reaction Pt(CH3)2(cod)(g) + 1/2 CH3OH(g) → Pt(s) + 5 C2H2(g) + 1/2 CO(g) + 5 H2(g), cod: 1,5-cyclooctadiene / rev-vdW-DF2 (remark: this method missed its lab check, putting depositions too far uphill) / E_elec(products) − E_elec(reactants) 13.39 eV / reaction Gibbs energy at 200 °C with all gaseous species at partial pressures of 1 bar 5.56 eV / reaction Gibbs energy at 300 °C with all gaseous species at partial pressures of 1 bar 4.24 eV / reaction Gibbs energy at 400 °C with all gaseous species at partial pressures of 1 bar 2.89 eV
AlN(10-10), with one NH2 on each top Al and one H on each top N, reaction N-AlMeCl* + N → N-AlCl(CH2)* + NH (hydrogen abstraction by a radical; following N-H* + AlMe2Cl → N-AlMeCl* + CH4; the grafted Al is bonded to one N and one NH2 of the surface), 0.93 nm² cell / rev-vdW-DF2//r2SCAN+rVV10 (remark: not checked against measurements) / net energy change from isolated reactants to isolated products 0.71 eV
unpassivated Ni(111) surface, reaction SiH2Cl2 → SiH2Cl* + Cl* (dissociative adsorption), 0.83 nm² surface cell / r2SCAN+rVV10 / zero-point energy correction to the reaction energy from the separated reactants to the product -0.04 eV
solid Ta(iPr-guan)(C5Me5)(NtBu), molecular crystal, space group P21/c, Z = 4 in the primitive cell / PBE0-D4//rev-vdW-DF2 (remark: the same calculation in rev-vdW-DF2 missed its lab check on differences between like compounds) / electronic energy change on sublimation (no vibrational terms) 108.7 kJ/mol / enthalpy of sublimation at 298 K, estimated as the static sublimation energy minus 2RT 103.7 kJ/mol / D4 vdW part of the vibrationless sublimation energy 132.2 kJ/mol